Crystal & Symmetry & System & Functional & Remark & Result \\
\hline
Ni3Sn4 & C2/m & Ni3Sn4-type structure, axes b < c < a, β = 105°, in shear on (010) along [001], other stresses relaxed & DFT-PBEsol & the same calculation in r2SCAN missed its lab check & ideal shear strength (first maximum of the true stress) 8.32 GPa \\
AlN & - & Ca dopant on an Al site complexed with a Ge dopant on an Al site, charge -1, spin 1/2, about C1 symmetry, nucleus: Al with 4 N at 1.83 to 1.90 Å, 3.27 Å from the atom with the most spin & PBEsol on HSE06 geometries & this charge is never the stable one & aluminum-27 nuclear quadrupole coupling eQV_zz/h -4.06 MHz; integrated spin magnetization in the atom's Voronoi volume 0.016 electrons \\
amorphous In-Ga-Zn oxide (In:Ga:Zn = 3:2:1) & - & O atom (bonded to 4 In; 3.61 Å from the defect) at interstitial H (charge -1; as a hydroxyl; nearest metals Ga at 2.4 Å, Ga at 2.5 Å, Zn at 2.5 Å, In at 2.7 Å and In at 2.7 Å) & HSE06 on r2SCAN geometries & such values missed their lab check; a learned potential made the glass; it may ionize in a larger cell; metals trap two of the electrons, and in HSE06 such forms are almost never as stable as charge +1 & ¹⁷O C_Q 3.66 MHz \\
H interstitial close to the Si(001)/HfSiO$_4$ interface & - & 0.1 Å into the Si from interface 1, the upper (001) face of Si against HfSiO4, bonded to 1 O at charge +1, bonded to 1 Si at charge -1 & TASK & one site in one model; includes a wider rearrangement of the stack; not converged with the cell's size; its depth differs with its charge; the same calculation in HSE06 missed its lab check & thermodynamic charge-state transition energy (+1/-1) from the top of the silicon valence band 0.85 eV \\
(001) face of bare monoclinic WO$_3$ & - & ordered monolayer of the phosphonic acid C6H2F5O3P (R-PO(OH)2 → RPO3H* + H*, R = pentafluorophenyl, H* on a surface anion), areal density 1.84 nm⁻², 1-molecule supercell & r2SCAN+rVV10 on rev-vdW-DF2 geometries & this kind of calculation missed its lab check; such changes were mostly too negative; protons moved, so the layer isn't quite the equation's product & coating-induced vacuum level shift without band bending -0.78 eV \\
the reaction Al(N(CH3)2)3F* → Al(N(CH3)2)3* + F* on Al/Ru-terminated RuAl(110) & - & - & RPBE//rev-vdW-DF2 & this method puts whole depositions too far uphill & surface reaction energy ΔE, each adsorbate in its own cell 0.24 eV \\
amorphous indium gallium zinc oxide with an atomic ratio of In:Ga:Zn = 2:3:1 & - & In atom (bonded to 6 O; to 5 O without the defect; 2.61 Å from the defect) at interstitial H (charge -1; as a hydroxyl; nearest metals Ga at 2.3 Å, Zn at 2.5 Å, In at 2.6 Å, Ga at 3.1 Å and In at 3.1 Å) & DFT-r2SCAN & not checked against measurements; a learned potential made the glass; metals trap two of the electrons, and in HSE06 such forms are almost never as stable as charge +1; includes a lasting rearrangement of the glass; without the cell's charged background, about 0.2 eV higher per unit of positive charge; with the core hole its sign may differ & In 1s BE shift (initial state only) vs. mean In BE of the defect-free film 0.23 eV; initial-state In 1s core-level shift (CLS) from the same atom's binding energy in the pristine structure 0.03 eV \\
m-HfO$_2$ & - & Ca dopant on a Hf site complexed with a Nb dopant on a Hf site, charge -2, spin 1/2, about C1 symmetry, nucleus: Hf with 7 O at 2.05 to 2.24 Å, 3.41 Å from the atom with the most spin & PBEsol on HSE06 geometries & hardly checked against measurements for such a metal; the isotropic part lacks core polarization & isotropic hyperfine coupling constant of ¹⁷⁷Hf 18.9 MHz; ¹⁷⁷Hf anisotropic hyperfine parameter b (A∥ = a + 2b) 0.37 MHz \\